Within r2SCAN+D3(BJ)-ATM, Bi2InS4Cl in C2/m (remark: doubtful: it includes the strain energy of another functional's geometry) is found to have a ΔE$_{f}$ of -0.76 eV atom⁻¹.